Calculated properties

Formula  Case  Method  Remark  O 1s binding energy shift without final-state effects, relative to the O average in the defect-free film [eV]  ΔE_B(O 1s, initial state) with respect to the same site in the defect-free cell [eV]
low-density amorphous structure of InGaZnO4 at 5.24 grams per cubic centimetre  O atom (bonded to 1 In, 1 Ga and 2 Zn; 3.50 Å from the defect) at interstitial H (charge -1; as H on metal; nearest metals In at 1.8 Å, In at 2.9 Å, Zn at 3.3 Å, In at 3.4 Å and Zn at 3.5 Å)  r2SCAN  not checked against measurements; a learned potential made the glass; usually not the lowest form at this charge; without the cell's charged background, about 0.2 eV higher per unit of positive charge; with the core hole its sign may differ  -0.14  -0.03